Computed values

| compound | symmetry | case | functional | remark | result | measured |
|---|---|---|---|---|---|---|
| Cs2HgPb | Cmcm, No. 63 | - | r²SCAN | - | V/N 48.0 Å3/atom | - |
| Cs4(CN)Cl3(211) surface | Aem2, No. 39 | - | r²SCAN | - | specific surface energy 0.17 J/m² | - |
| OsSb2O6 | C2/c, No. 15 | - | HSE06 | - | calculated electronic band gap 1.53 eV | - |
| Mg2SbI | I-42d, No. 122 | - | r2SCAN+rVV10 | - | density ρ 3.47 g/cm3; formation energy with respect to competing phases 148 meV/atom; cohesive energy (E_coh) 2.59 eV atom⁻¹ | - |
| Ni7O8 | P-3m1, No. 164 | - | r2SCAN+U | - | incompressibility 195 GPa | - |
| Mg5CrAs4 | P2_1/m, No. 11 | - | r2SCAN+rVV10 | - | V/N 22.2 Å3/atom | - |
| Cs2PtI4Cl2 | C2/m, No. 12 | - | derived from r2SCAN and from the RPA on the volume (on r2SCAN's orbitals) | - | RPA contraction 5.4 % | - |
| Ni2TiTe3 | P2_1/m, No. 11 | - | r2SCAN+rVV10 | the magnetic order is undecided | maximum on-site magnetic moment 0.29 μB; energy advantage of parallel spin alignment over the best alternative arrangement -1.1 meV per magnetic atom | - |
| HgZnSn2Sb4 | I-4 | (100) surface | r2SCAN+rVV10 | - | specific surface energy 0.52 J/m² | - |
| Na2Ca2RuNb3O12 | P2_1/m, No. 11 | double counting: following, bands: r2scan, kelvin: 600 | r2SCAN+DMFT at 600 K, paramagnetic | - | gap in the paramagnetic DMFT spectral function 0.0 eV; maximum single-axis long-lived local moment of the paramagnetic phase from DMFT 0.44 μB; largest single-axis instantaneous local moment from dynamical mean-field theory 1.36 μB | - |
| ZrV3O9 | Cc, No. 9 | - | r2SCAN+U | the magnetic order is undecided | maximum on-site magnetic moment 0.58 μB; saturation magnetization 0.05 T; energy advantage of parallel spin alignment over the best alternative arrangement 0.0 meV per magnetic atom | - |
| ZrRuP2 | Pnma, No. 62 | - | r2SCAN+rVV10 | - | density ρ 6.69 g/cm3; formation energy with respect to competing phases 98 meV/atom; cohesive energy (E_coh) 5.96 eV atom⁻¹; N(EF) 0.14 per eV per atom | - |
| AlTe | R3m | - | derived from diffusion Monte Carlo on cohesion (with LDA's fixed nodes) and from the RPA on formation and cohesion (on r2SCAN's orbitals) | - | cohesive-energy deficit in the random-phase approximation (RPA) 0.17 eV atom⁻¹ | - |
| Cu4Mn3FeIn8O20 | Pmm2, No. 25 | - | r²SCAN | - | V/N 12.6 Å3/atom | - |
| chalcopyrite BeCN2 | - | compare: structure | PBEsol | - | GGA-PBEsol bandgap Eg 3.68 eV | - |
| MnNiAl | Imma, No. 74 | - | r²SCAN | - | V/N 13.2 Å3/atom | - |
| Sr4RuO6 | R-3c | - | HSE06 | - | calculated electronic band gap 1.94 eV | - |
| MoMnC | Fdd2 | - | r²SCAN | - | V/N 11.8 Å3/atom | - |
| NaMoRe2O6 | P6_3/mcm, No. 193 | - | r²SCAN | - | density ρ 7.85 g/cm3; formation energy with respect to competing phases 300 meV/atom; cohesive energy (E_coh) 5.42 eV atom⁻¹; N(EF) 0.32 per eV per atom | - |
| PbAu2O5 | P1 | - | r2SCAN+rVV10 | - | V/N 14.4 Å3/atom | - |
| Bi2Ti4O11 | C2/c | - | r2SCAN+U+rVV10 | - | density ρ 6.29 g/cm3 | density 6.1 g/cm³ (single crystal, pycnometric) |
| VMn2C2 | Cmcm | - | r²SCAN | - | maximum on-site magnetic moment 2.67 μB; saturation magnetization 0.00 T; magnitude of the spin polarisation of the Fermi-level density of states 0.00 %; energy advantage of parallel spin alignment over the best alternative arrangement -10.8 meV per magnetic atom | - |
| InTe2 | Cmce | - | r2SCAN+rVV10 | - | E_form -0.33 eV atom⁻¹ | - |
| Ti7B3 | C2/m, No. 12 | - | r²SCAN | - | calculated electronic band gap 0.00 eV | - |